Simulation summary

rock-salt PbPo(110) slab, outermost layer half a plane of PbPo, subsurface PbPo, from the bulk band edges
functional: HSE06
ionization potential (IP): 4.73 eV

BaAgP3O9 (P212121), interstitial H
functional: HSE06
(+/-) CTL above the VBM: 3.21 eV
(+/-) CTL below the CBM: 1.92 eV

O3 Sr1 Ti1 (No. 99), H interstitial defect
functional: r2SCAN with HSE06 band edges
remark: By its imaginary polar vibration the perfect crystal would distort at 0 K, and these numbers are for the undistorted form
(+/0) CTL above the VBM: 3.36 eV
donor ionization energy (+/0): 0.00 eV

α-Al₂O₃ (No. 167), Al-site Zn paired with Al-site Zn
functional: r²SCAN
(2+/+) CTL above the VBM: -0.24 eV
(+/0) CTL above the VBM: 0.26 eV
acceptor ionization energy (0/-): 0.71 eV
(-/2-) CTL above the VBM: 1.47 eV

ErAgPb (P-62m), (10-10) surface, ending in half a plane of ErAgPb over Ag
functional: r²SCAN
directionally averaged tensile surface stress: 0.4 N/m

Bi10 Mo3 O24 (No. 5), O self-interstitial
functional: HSE06
remark: further charges may be stable
(0/2-) CTL above the VBM: 1.17 eV
(0/2-) CTL below the CBM: 2.65 eV

paraelectric hexagonal YMnO₃(101̄1) slab (No. 194), outermost layer half a plane of Y, subsurface 2 O, from the bulk band edges
functional: r2SCAN+U
electron affinity χ: 2.83 eV

Cd3 O2 S1 (No. 9), Cd-site In, site 4a at 0 0.08 0, in the growth that favours it most
functional: r2SCAN with HSE06 band edges
remark: further charges may be stable; Its formation energy is below zero at every Fermi level, so either the crystal takes up this defect in bulk, or a competing phase that would limit it isn't listed
formation energy with the Fermi level at midgap: -0.90 eV

cubic Dy₂O₃, Mo interstitial defect
functional: r2SCAN with HSE06 band edges
remark: further charges may be stable
FWHM at 300 K of the luminescence from hole capture by a centre of charge +2: 0.59 eV

wurtzite GaN (P63mc), F on N's site next to Li on Ga's site
functional: HSE06
binding energy of the complex for Fermi level at the valence band maximum (positive means attraction): 1.39 eV
binding energy of the complex for Fermi level in the middle of the gap (positive means attraction): 2.88 eV
binding energy of the complex for Fermi level at the conduction band minimum (positive means attraction): 1.85 eV
binding energy of the complex for neutral defects (positive means attraction): 6.49 eV

B3 MgTe(210) slab, outermost layer half a plane of Te, subsurface Mg
functional: r2SCAN+rVV10
mean surface energy γ: 0.66 J/m²
occupied surface-state energy referenced to the valence band top: 1.42 eV
mean direction-averaged surface stress (tensile positive): 0.5 N/m

V2P (Pnma), (100) surface, ending in V over V
functional: r²SCAN
WF: 4.18 eV

Pa1 Rb1 S3 (No. 221), Pa-site Zr
functional: r2SCAN+rVV10 with HSE06 band edges
remark: further charges may be stable
(+/-) CTL above the VBM: 0.18 eV
(+/-) CTL below the CBM: 1.94 eV

alpha-AlF3 (R-3c), Ge on Al's site
functional: HSE06
remark: further charges may be stable
(+/-) CTL above the VBM: 6.44 eV
(+/-) CTL below the CBM: 4.08 eV

Sr4Cu2O7 (P21/c), La on Sr's site, site 4e at 0.29 0.22 0.21
functional: HSE06
remark: further charges may be stable
(+/0) CTL above the VBM: 1.68 eV
donor ionization energy (+/0): 0.49 eV

Sc5As2Se (Pnma), (010) surface, ending in As over Sc
functional: r²SCAN
shift of the outer As atoms toward the vacuum, relative to the slab midplane: -0.16 Å

Al1 N1 Y3(110) slab (No. 221), outermost layer half a plane of Y, subsurface YAlN
functional: r²SCAN
shift of the outer Y atoms toward the vacuum, relative to the slab midplane: -0.30 Å

Ni3(BO3)2 (Pnnm), (011) surface, ending in O over NiO, from the bulk band edges
functional: r2SCAN+U
electron affinity χ: 2.58 eV

Y₀.₁₂₅Gd₀.₈₇₅AlO₃ (No. 62), random solid solution
functional: r²SCAN
volume per atom: 10.3 Å³ per atom

Ruddlesden-Popper Sr₂TiO₄(001) slab (No. 139), outermost layer O, subsurface Sr, from the bulk band edges
functional: r²SCAN
electron affinity χ: 1.65 eV

Cu1 Er1 S2 (No. 62), Er self-interstitial, in the growth that favours it most
functional: r2SCAN with HSE06 band edges
charge-state +3 formation energy (E_F at the VB maximum): -0.56 eV
charge-state +2 formation energy (E_F at the VB maximum): 1.15 eV
charge-state +1 formation energy (E_F at the VB maximum): 3.23 eV
charge-state 0 formation energy (E_F at the VB maximum): 5.73 eV

Cd1 Ga1 N1 O1 (No. 29), Ga antisite on the Cd site, in equilibrium with the phases into which the crystal would decompose
functional: r2SCAN with HSE06 band edges
charge-state +1 formation energy (E_F at the VB maximum): -1.71 eV
charge-state 0 formation energy (E_F at the VB maximum): -0.07 eV

Sc8PtAu2 (C2/m), Au and Pt on each other's sites, charge: 0
functional: r²SCAN
formation energy of a close antisite pair: 0.17 eV

Co1 S1 Sb1(110) slab (No. 198), outermost layer 2 Sb, subsurface Co1 S1 Sb1, from the bulk band edges
functional: r²SCAN
electron affinity χ: 4.10 eV